Within r2SCAN, a stack of amorphous Al2O3 on amorphous SiO2 (interface 2) (remark: one small model of the interface; the same calculation in HSE06 missed its lab check) is found to have a valence band offset (VBM of amorphous Al2O3 less that of amorphous SiO2) of 0.47 eV and a conduction band offset (CBM of amorphous SiO2 less that of amorphous Al2O3) of 1.52 eV.

The reaction SiMe3Cl → SiMe3* + Cl* (SiMe3Cl = chlorotrimethylsilane) on amorphous HfO2 film surface with an areal OH density of 6.7/nm² (1.19 nm² cell, gas at 10 Pa) was studied in transition-state theory on HSE06-D3(BJ)//r²SCAN+rVV10 (remark: r2SCAN+rVV10 missed its lab check on sticking probabilities; a lower path may exist; one patch of a glass that a learned potential made; with estimated vibrations), where its log10 of the rate constant of the reaction from the adsorbed state in s⁻¹ (250 °C) equals 1.6.

Within HSE06 ΔSCF on r²SCAN geometries, an In atom (neighbours O at 2.10, 2.15, 2.20, 2.21, 2.22 and 2.23 Å; nearest metal In at 3.20 Å; 2.76 Å from the defect) at interstitial H (charge +1; as a hydroxyl; nearest metals In at 2.5 Å, In at 2.5 Å, In at 2.6 Å, In at 2.7 Å and In at 2.8 Å) in amorphous In2O3 (remark: not checked against measurements; a learned potential made the glass; without the cell's charged background, about 0.2 eV higher per unit of positive charge) is found to have a core-level In 3d binding-energy shift (relative to its element's mean in the defect-free film) of -0.14 eV.

Within ωB97M-V//ωB97X-D3(BJ), the gas-phase ion-pair formation e⁻ + MgEtCl → MgEt⁺ + Cl⁻ + e⁻ (remark: not checked against measurements) is found to have a thermochemical threshold energy at 0 K of 7.72 eV.